Computed values

Compound & Space group & System & Theory & Remark & Result \\
\hline
SiO2/GaN(1-100) & - & O atom (bonded to 2 Si at 1.59 to 1.60 Å with an angle of 148°; 5.6 Å into the amorphous SiO2 from the interface) in a stack & r2SCAN ΔSCF on HSE06 geometries & atoms' shifts narrowly missed their lab check; one small model of the interface & O 1s BE shift (reference: mean peak position inside the amorphous SiO2 film) 0.06 eV \\
surface reaction H2O* → OH* + H* on the Al-terminated γ-TiAl(110) surface & - & - & optB88-vdW//rev-vdW-DF2 & the same calculation in rev-vdW-DF2 missed its lab check & activation energy (Ea) relative to the adsorbed reactant state 0.33 eV; apparent activation energy relative to the gas-phase reactant -0.21 eV \\
diamond cubic Si & Fd-3m & Sn on Si's site next to interstitial Li, charge +1, atom: Si with 3 Si at 2.33 to 2.37 Å, 1 Li at 2.47 Å and 1 Sn at 2.58 Å, 2.5 Å from the defect & PBEsol ΔSCF on r2SCAN geometries & such values missed their lab check; one k-point can split like atoms by about 0.3 eV; the frozen core may make Si's shifts 10 to 20% too large & ΔEB(Si 2p) relative to the perfect crystal 0.33 eV \\
amorphous InGaO_x (In/Ga = 1/1) & - & O atom (bonded to 1 In and 2 Ga; 3.60 Å from the defect) at an O vacancy (charge 0; the missing O was bonded to 2 In and 1 Ga; nearest metals Ga at 1.5 Å, In at 1.7 Å, In at 2.7 Å, Ga at 3.1 Å and Ga at 3.2 Å) & DFT-r2SCAN & such values missed their lab check; a learned potential made the glass & oxygen-17 quadrupolar coupling C_Q 4.73 MHz; ηQ 0.12 \\
gaseous Pt(CO)2 & - & name: dicarbonylplatinum & ωB97X-D3(BJ) & - & ZPE 0.426 eV; ω_min (harmonic) 18 cm-1; max. harmonic vib. freq. 2258 cm-1 \\
the reaction CHC(O)CF(O)O* → CHCO* + OCFO* on Cu(111) & - & - & r2SCAN+rVV10//rev-vdW-DF2 & the same calculation in rev-vdW-DF2 missed its lab check & activation energy (Ea) relative to the adsorbed reactant state 0.51 eV \\
amorphous SiO2 with 4.1 OH per 100 Å² of surface & - & diethylzinc adsorbed on a full inhibitor layer of (dimethylamino)trimethylsilane (bound by SiMe3(NMe2) + H* → SiC3H9* + C2H7N; 2.8 per nm²), less one molecule per cell,, 1.45 nm² cell & HSE06-D3(BJ)//r2SCAN+rVV10 & not checked against measurements; one patch of a glass that a learned potential made; the slab has a lower form & adsorption energy for molecular (undissociated) adsorption, negative if favorable -0.77 eV \\
F_O in amorphous In-Ga-Zn-O (In:Ga:Zn = 4:1:1) & - & at an O site originally bonded to Zn at 2.02 Å, In at 2.16 Å, In at 2.16 Å, In at 2.39 Å, Fermi level at the conduction band minimum, against ½F2 and ½O2 & DFT-r2SCAN & a learned potential made the glass; not checked against measurements; one site in one model & charged-state formation energy (q = +1) -1.48 eV \\
aqueous cleavage of the Si-O bond of Si(OH)3-OSiH3 (a cluster model of SiO2) by water (helped by acetic acid) & - & 3 further explicit waters, etchant at 1 mol/L, associative path & ωB97M-V/SMD//B3LYP-D4 & this method missed its lab check & effective activation Gibbs energy at 25 °C (maximum rise above the lowest preceding minimum, reactants included) 78.3 kJ mol⁻¹; log10 of the per-bond transition state theory rate in s⁻¹ at 25 °C in 1 M etchant -0.9; common logarithm of the per-bond second-order rate constant k2 in L mol⁻¹ s⁻¹ (Eyring theory, 25 °C, infinite dilution) -0.9 \\
amorphous 1:1:2 indium-gallium-zinc oxide & - & Zn atom (bonded to 4 O at 1.93 to 2.09 Å) (the higher in coupling of 2 such), defect-free, quenched sample 6 & LAK on r2SCAN geometries & such values missed their lab check; a learned potential made the glass & C_Q(⁶⁷Zn) 32.0 MHz \\
β-silicon nitride & P63/m & Au interstitial (Au_{i}), charge +1, atom: Si with 4 N at 1.71 to 1.78 Å, 2.7 Å from the defect & r2SCAN ΔSCF & such values missed their lab check; the frozen core may make Si's shifts 10 to 20% too large & ΔEB(Si 2p) relative to the perfect crystal 0.68 eV; Si 2p BE shift due to initial-state effects, relative to the perfect lattice 0.74 eV; core-hole screening component of the silicon 2p XPS chemical shift vs. the defect-free crystal -0.06 eV \\
non-crystalline InGaZnO4 formed by cooling at 270 kelvin per picosecond & - & In atom (bonded to 6 O; 3.16 Å from the defect) at an O vacancy holding two H (charge 0; as two H on metals; the missing O was bonded to 1 In, 1 Ga and 2 Zn; nearest metals Ga at 1.9 Å, Zn at 2.1 Å, Zn at 3.1 Å, In at 3.3 Å and In at 3.4 Å) & LAK on r2SCAN geometries & such values missed their lab check, which had only other elements; a learned potential made the glass; includes a lasting rearrangement of the glass & ¹¹⁵In nuclear quadrupole coupling constant (C_Q) -159 MHz \\
RhAl & Pm-3m & randomly placed interstitial H atoms, 6.1 per 100 lattice sites, atoms at rest, averaged over directions & PBEsol + Kubo-Greenwood & not checked against measurements & residual (zero-temperature) resistivity 25.0 uOhm cm; residual electrical resistivity normalized by defect concentration 4.1 μΩ cm per % of sites \\
a-Al2O3/a-InGaZnO4 interface with a nearby oxygen vacancy & - & 5.1 Å into the amorphous InGaZnO4 from interface 1, at a site bonded to 2 Ga + 2 Zn & TASK & one site in one model; a metastable level in HSE06; the glass itself may hold the carrier; the same calculation in HSE06 missed its lab check & E(+1/0) − EV, with EV of amorphous InGaZnO4 1.68 eV \\
amorphous Ta2O5 with 4.7 OH per 100 Å² of surface & - & reaction C3H9OSi* + H2 → C3H10OSi + H* at a full inhibitor layer of (dimethylamino)trimethylsilane (bound by SiMe3(NMe2) + H* → SiC3H9* + C2H7N; 3.9 per nm²), 1.27 nm² cell & r2SCAN+rVV10 & one patch of a glass that a learned potential made; the slab has a lower form & ZPE correction to the transition-state energy, relative to the separated reactants 0.13 eV \\
CH2 on C-precovered Ir(111) (3.9 C/nm²) & - & 1.03 nm² cell & rev-vdW-DF2 & an adsorbed state may be short-lived; the search may have missed a lower arrangement of the layer & minimum adsorbate–surface C–Ir distance 2.05 Å; intramolecular C–H bond length of the adsorbed species 1.10 Å \\
threefold-coordinated Ga atom with one dangling bond and three N neighbours, near the interface between SiO2 and the polar faces of Al0.25Ga0.75N & - & 0.6 Å into the Al0.25Ga0.75N from interface 1, the metal face, (0001), of Al0.25Ga0.75N against SiO2, total charge 0, reaction: Ga• + H2 → Ga-H + H & r2SCAN + transition-state theory with a kT/h prefactor & one path at one site in one model; the H2 is bound to the site; the released atom ends up bonded, not free; not checked against measurements & order of magnitude, log10(k/s⁻¹), of the forward rate with zero-point vibrational energy correction at 125 °C -0.6; order of magnitude, log10(k/s⁻¹), of the forward rate with zero-point vibrational energy correction at 400 °C 5.1; log10 of the ZPE-corrected reverse rate constant in s⁻¹ at 125 °C 2.2; log10 of the ZPE-corrected reverse rate constant in s⁻¹ at 400 °C 6.8 \\
W(C6H6)2(s) & - & molecular crystal, space group Pa-3, 4 formula units per primitive cell, hypothetical packing copied from the Cr analogue & rev-vdW-DF2 & the crystal wasn't fully relaxed & density ρ 2.550 g/cm3; lattice constant 9.604 Å; lowest zone-center optical phonon frequency 35 cm-1 \\
[Co(C4H3O6)(H2O)3]⁻ anion in water & - & octahedral, quartet, ligand bound by 1 alcohol O, 1 alcohol OH and 1 carboxyl O, protonated at coordinated alcohol O; ligand, in any protonation state: L-tartrate & ωB97M-V/SMD//B3LYP-D4 with 12 explicit outer waters & - & net IAO charge on the outer-sphere waters -0.32 e \\
YPdIn & P-62m & r2SCAN structure & r2SCAN + Boltzmann transport with a constant mean free path & not checked against measurements & transverse orbital magnetoresistance Δρ/ρ at Bλ = 100 T nm (averaged over three axes) 3.3 %; transverse orbital magnetoresistance Δρ/ρ at Bλ = 1000 T nm (averaged over three axes) 60 %; orbital Δρ∥/ρ0 averaged over three axes at Bℓ = 100 T·nm 1.5 %; orbital Δρ∥/ρ0 averaged over three axes at Bℓ = 1000 T·nm 21 % \\
gas-phase formation of In(C2H5)(CH3)2 and Zn(C2H5)(CH3) from In(CH3)3 and Zn(C2H5)2 via ligand exchange & - & - & ωB97M-V//ωB97X-D3(BJ) & not checked against measurements & H(products) − H(reactants) at 298 K -5.2 kJ mol⁻¹; free enthalpy of reaction ΔrG at 100 °C and 1 bar -6.8 kJ mol⁻¹; free enthalpy of reaction ΔrG at 200 °C and 1 bar -7.3 kJ mol⁻¹; free enthalpy of reaction ΔrG at 300 °C and 1 bar -7.7 kJ mol⁻¹; free enthalpy of reaction ΔrG at 400 °C and 1 bar -8.2 kJ mol⁻¹ \\
gas-phase reaction ZnMeEt → ZnEt + Me & - & - & a collision-limit estimate on ωB97M-V//PBE0-D3(BJ) & not checked against measurements & upper bound on log10(k∞/s⁻¹) at 200 °C -15.9; upper bound on log10(k∞/s⁻¹) at 300 °C -9.9; upper bound on log10(k∞/s⁻¹) at 400 °C -5.8 \\
amorphous 2:1:2 indium-gallium-zinc oxide & - & Zn atom (neighbours O at 1.91, 1.96, 2.11 and 2.13 Å; H at 1.68 Å; nearest metal Ga at 2.89 Å; 1.68 Å from the defect) at interstitial H (charge 0; as H on metal; nearest metals Zn at 1.7 Å, Ga at 2.0 Å, In at 2.9 Å, In at 3.0 Å and Ga at 3.2 Å) & HSE06 on r2SCAN geometries & a learned potential made the glass; the structure isn't a minimum in HSE06; the isotropic part lacks core polarization; this form is never the stable one in HSE06 & ⁶⁷Zn Fermi contact coupling constant -8.9 MHz; smallest-magnitude ⁶⁷Zn A-tensor principal component 12.4 MHz; intermediate-magnitude ⁶⁷Zn A-tensor principal component -13.5 MHz; largest-magnitude principal value of the ⁶⁷Zn hyperfine tensor -25.6 MHz \\
pristine W(110) & - & reaction PhCOOH → C7H5O2* + H* (by O-H scission; PhCOOH = benzoic acid), 1.13 nm² cell & r2SCAN+rVV10 & - & Bader partial charge on the reacting H atom in the transition-state structure 0.17 e \\
gas-phase dissociation NbMe4 → NbMe3 + CH3 & - & - & B2GP-PLYP-D3(BJ)//ωB97X-D3(BJ) & not checked against measurements & bond strength (BDE, 0 K) 2.88 eV \\
beta-Ga2O3 & C2/m & Ge on Ga's site next to a vacancy of Ga, in the lowest form on its migration path & DFT-HSE06 & not checked against measurements & V_rel (q = -2, EF = VBM) 0.3 Å^3; relaxation volume ΔV_rel of the -2 charge state, Fermi energy at the conduction band edge -14.5 Å^3 \\
surface dissociation step CHCCHC(ad) → 2 CHC(ad) on ruthenium(10-15) & - & - & harmonic transition-state theory on r2SCAN+rVV10//rev-vdW-DF2 & the same calculation in rev-vdW-DF2 missed its lab check on barriers & base-10 logarithm of the forward reaction rate constant in s⁻¹ at 200 °C 3.2; base-10 logarithm of the forward reaction rate constant in s⁻¹ at 300 °C 5.1; base-10 logarithm of the forward reaction rate constant in s⁻¹ at 400 °C 6.4; log10 kb (s⁻¹ per site, unit coverages) at 300 °C -6.0 \\
Si dangling bond (Si_2Ge≡Si•) near the interface between nitrided SiO2 and Si0.75Ge0.25(110) strained to the Si lattice & - & 1.0 Å into the Si0.75Ge0.25 from interface 2 & DFT-HSE06 & one site in one model & net spin magnetic moment in charge state -1 0.00 μ_B; nearest-neighbour distance of the Si atom (Si–Si), q = -1 2.347 Å; IAO atomic charge of Si for the defect in charge state -1 -0.29 e \\
gaseous Mg(O2CH)2 & - & name: bis(formato)magnesium & ωB97M-V//ωB97X-D3(BJ) & - & O(2p) character of the hole left by vertical ionisation 99 %; RMS radius of the vertically ionized orbital 2.2 Å \\
amorphous InGaO_x (In/Ga = 3/1) & - & O atom (bonded to 3 In at 2.07 to 2.17 Å), defect-free, quenched sample 4 & DFT-r2SCAN & such values missed their lab check; a learned potential made the glass & oxygen-17 quadrupolar coupling C_Q 5.00 MHz; ηQ 0.89 \\
monoclinic zirconium dioxide & - & La at the Zr position (La_{Zr}), charge +1, spin 1, about C1 symmetry, nucleus: Zr with 7 O at 2.05 to 2.21 Å, 2.05 Å from the atom with the most spin & r2SCAN on HSE06 geometries & a lower, rearranged state exists; the isotropic part lacks core polarization; in a test radical the isotropic part was over 25% off the all-electron value & ⁹¹Zr dipolar hyperfine term T (A∥ = a_iso + 2T) -0.30 MHz \\
antipolar orthorhombic Pbca Hf0.5Zr0.5O2 with an indium cation fraction of 18.8% and a compensating oxygen-vacancy concentration of 4.69% of O sites & - & stress-free, one quasi-random Hf13Zr13In6O61 cell & r2SCAN+rVV10 & - & average effective coordination number of O 3.4; average bond distance of O to its bonded neighbors 2.140 Å \\